| formula | symmetry | theory | remark | result |
|---|---|---|---|---|
| Ge/InGaP (25% In) heterojunction, (110) orientation, at the in-plane lattice constant of GaAs | - | HSE06+SOC | - | VBM of Ge relative to In$_{0.25}$Ga$_{0.75}$P 0.955 eV; theoretical bandgap of Ge 0.711 eV; theoretical bandgap of In$_{0.25}$Ga$_{0.75}$P 1.90 eV |
| monoclinic Ni$_3$Sn$_4$(001)/cubic CrN(100) Schottky contact | - | r2SCAN+rVV10 with HSE06 band edges | this method failed a lab check: a barrier's change between two metals on one substrate | Schottky barrier to the conduction band 0.313 eV; Schottky barrier to the valence band 1.31 eV |
| cubic ZnS(110)/cubic NaI(110) junction | - | r2SCAN+rVV10 with HSE06 band edges | - | VBM of ZnS relative to NaI 0.498 eV; CBM of ZnS relative to NaI -0.566 eV |
| trigonal Li$_2$ZrF$_6$(10$\bar{1}$0)/tetragonal SnO$_2$(100) junction | - | r2SCAN+rVV10 with HSE06 band edges | - | VBM of Li$_2$ZrF$_6$ relative to SnO$_2$ -2.46 eV; CBM of Li$_2$ZrF$_6$ relative to SnO$_2$ 3.67 eV |
| hexagonal MoP(10$\bar{1}$1)/hexagonal BaAg$_5$(10$\bar{1}$0) interface | - | r2SCAN+rVV10 | - | work of separation W$_{sep}$ 1.94 J m-2; closest atomic contact across the interface 2.77 Å; contact potential across the interface 1.87 eV |
| cubic NbN(100)/hexagonal YCuO$_2$(11$\bar{2}$2) interface | - | r2SCAN+rVV10 | - | closest atomic contact across the interface 2.12 Å; interface dipole (ID) 1.02 eV |
| hexagonal TaS$_2$(0001)/cubic Cu$_2$O(111) interface | - | r2SCAN+rVV10 | - | closest atomic contact across the interface 2.22 Å; interface dipole (ID) 1.34 eV |
| cubic Cu(111)/orthorhombic SrCaGe(100) interface | - | r2SCAN+rVV10 | - | closest atomic contact across the interface 2.71 Å; interface dipole (ID) 2.65 eV |
| V(110)/1L-WS$_2$ contact | - | r2SCAN+rVV10 with HSE06 band edges | this method failed a lab check: a barrier's change between two contacts, against spectra | Schottky barrier to the conduction band 0.851 eV; Schottky barrier to the valence band 1.22 eV |
| tetragonal SmSF(001)/tetragonal AgTcO$_4$(001) junction | - | r2SCAN+rVV10 with HSE06 band edges | 4f levels left out | VBM of SmSF relative to AgTcO$_4$ 0.902 eV; CBM of SmSF relative to AgTcO$_4$ 0.424 eV |
| P63/mmc Ho(0001) on P63/mmc Er(0001) | - | r2SCAN+rVV10 | - | work of separation W$_{sep}$ 2.68 J m-2; closest atomic contact across the interface 3.46 Å; contact potential across the interface -0.00123 eV |
| tetragonal Sn(101)/hexagonal Hf$_3$Al$_3$C$_5$(0001) interface | - | r2SCAN+rVV10 | - | work of separation W$_{sep}$ 2.22 J m-2; closest atomic contact across the interface 2.72 Å; contact potential across the interface 1.16 eV |
| tetragonal LaSF(101)/tetragonal BaTiO$_3$(100) junction, fit 2 | - | r2SCAN+rVV10 with HSE06 band edges | - | VBM of LaSF relative to BaTiO$_3$ 0.916 eV; CBM of LaSF relative to BaTiO$_3$ -0.0155 eV |
| MgHgSn2P4 | I-4 | HSE06 with spin-orbit coupling where it matters, over all directions | - | electron effective mass 0.11 m₀ |
| cubic Rb$_2$Se(111)/orthorhombic LaGaO$_3$(110) junction | - | r2SCAN+rVV10 with HSE06 band edges | - | VBM of Rb$_2$Se relative to LaGaO$_3$ 3.04 eV; CBM of Rb$_2$Se relative to LaGaO$_3$ 0.169 eV |
| cubic CdS(110)/cubic Cs$_2$TeCl$_6$(110) interface | - | r2SCAN+rVV10 | - | work of separation W$_{sep}$ 0.147 J m-2; closest atomic contact across the interface 2.82 Å; interface dipole (ID) 0.611 eV |